Within PBE+U, Cr3AgO6 in C2/m is found to have a formation energy per atom of -1.80 eV per atom. Within DFT-PBE, Ga2NP in P3m1 is found to have a crystal density of 4.744 g/cm³, an average nearest-neighbor distance ⟨dNN⟩ of 2.089 angstrom, a unit cell dimension a of 3.554 angstrom, a c-axis length of 5.902 angstrom and an average distance from the Ga site to its first coordination shell of 2.089 angstrom. Within EAM (force field), CoAg in P-6m2 (uniaxial [1-100] strain of -1.2%) is found to have a strain energy Es of 0.910 meV/atom and a uniaxial stress σ (positive in tension) of -1.691 GPa. FeCo2 in P-3m1 was studied in DFT-PBEsol, where its V/N equals 10.6 Å^3/atom. B4N3P in P-43m was studied in PET-OMAD-S (machine-learned potential), where its estimated Vickers hardness (empirical correlation) equals 36.01 GPa, its polycrystalline longitudinal sound velocity equals 13.46 km/s, its polycrystalline transverse sound velocity equals 8.502 km/s and its Debye characteristic temperature from elastic data equals 1435 K. CoS in P63/mmc (external pressure of 2 GPa) was studied in DFT-PBE (remark: doubtful), where its ⟨vF⟩ equals 2.960 10⁵ m/s. Within DFT-PBE, Li4Sr in P63/mmc (uniaxial [0001] strain of +1.2%) is found to have a unit cell dimension a of 10.53 angstrom, a c-axis length of 8.614 angstrom, a crystal density of 1.389 g/cm³, an average nearest-neighbor distance ⟨dNN⟩ of 3.067 angstrom, a shortest Sr nearest-neighbour distance of 3.667 angstrom and a longest Sr–neighbour distance in the first coordination sphere of 4.436 angstrom. Within SevenNet-l3i5+D3(BJ) (machine-learned potential), Mo4S4SeTe3 in Cm (+0.8% biaxial strain in the (100) plane) is found to have a V/N of 20.2 Å^3/atom. Within DFT-PBE, a sheet of BiGe2SbS5 (+2.25% biaxial strain in its plane) (remark: doubtful) is found to have an IP of 5.78 eV. ordered ZnGe0.25Si0.75N2 in P-4 (-0.8% (110) biaxial strain) was studied in DFT-r2SCAN (remark: doubtful), where its hole effective mass mh* harmonically averaged over directions equals 1.288 m_0. Within DFT-r2SCAN, Pb4C3Ge in P-4m2 (-2% (001) biaxial strain) is found to have a unit cell dimension a of 3.799 angstrom, a c-axis length of 11.87 angstrom, a crystal density of 9.086 g/cm³, an average nearest-neighbor distance ⟨dNN⟩ of 2.366 angstrom, a shortest Ge nearest-neighbour distance of 2.714 angstrom and a longest Ge–neighbour distance in the first coordination sphere of 2.714 angstrom. Within DFT-r2SCAN, ordered Sn0.2Si0.8C in P3m1 (remark: without LO-TO splitting) is found to have a highest optical phonon frequency at Γ of 937 cm-1.